Crystal & Symmetry & Functional & Density of states within about 0.2 eV of the Fermi level [states/eV per atom] & Mean Fermi velocity [10⁵ m/s] \\
\hline
Sc$_2$SnC & R$\bar{3}$m, rhombohedral & r2SCAN+D3(BJ)-ATM & 0.339 & 5.562 \\